Computed values

Within OFR2, As1 Bi1 Mo1 (C2/m) is found to have an E_form of 0.14 eV/atom.